tetragonal O32Pd23PtSr8 (I-4m2) was studied in r2SCAN, where its mass density equals 8.01 g cm⁻³, its energy above the convex hull of competing phases equals 0 meV atom⁻¹ and its atomisation energy per atom equals 4.51 eV atom⁻¹. Within r2SCAN, ScTi2TaRu4 (P4/mmm) is found to have a bulk modulus B of 218 GPa. hexagonal PaZr2(11-22) (P6/mmm) was studied in r2SCAN+rVV10 (remark: perhaps lowered by a distortion), where its surface formation energy equals 1.77 J m⁻². Within r2SCAN+rVV10, tetragonal Au2KZn2(105) (I4/mmm) is found to have a surface formation energy of 0.74 J m⁻².